Computed values

Within BEEF-vdW, trigonal Ta5VCN5 in P3m1 is found to have a density of states within about 0.4 eV of the Fermi energy of 0.309 states/eV per atom. Within DFT-LDA, tetragonal NbFeNiGa in I-4m2 is found to have a density of states within about 0.4 eV of the Fermi energy of 0.938 states/eV per atom, a spin polarization near the Fermi level of -1.51 % and a highest spin moment of any atom of 0.718 Bohr magnetons. orthorhombic Ta3Sn in Cmmm was studied in HSE06 hybrid DFT, where its density of states within about 0.4 eV of the Fermi energy equals 0.577 states/eV per atom. TaNb3S8 in C2/m was studied in optB86b-vdW, where its density of states within about 0.4 eV of the Fermi energy equals 0.518 states/eV per atom. Within HSE06 hybrid DFT, CrCo2Ni2 in C2/m (remark: doubtful: the cell isn't fully relaxed) is found to have a density of states within about 0.4 eV of the Fermi energy of 0.336 states/eV per atom, a spin polarization near the Fermi level of -11.25 % and a highest spin moment of any atom of 3.415 Bohr magnetons. Within optB88-vdW, trigonal Sn11C in P3m1 is found to have a density of states within about 0.4 eV of the Fermi energy of 0.249 states/eV per atom. Within HSE06 hybrid DFT, orthorhombic HfCu3Se2S2 in Cmm2 (remark: doubtful: it relaxed to a cell whose proportions differ from the given one's by over 8%) is found to have a density of states within about 0.4 eV of the Fermi energy of 0.450 states/eV per atom and a HfCu3S4–HfCu3Se4 mixing energy (P-43m endmembers as reference) of -14.07 meV/atom. orthorhombic Mg3Y6AlIn2 in Immm was studied in HSEsol, where its density of states within about 0.4 eV of the Fermi energy equals 0.480 states/eV per atom and its MgY2Al–MgY2In mixing energy (Fm-3m endmembers as reference) equals -1.589 meV/atom.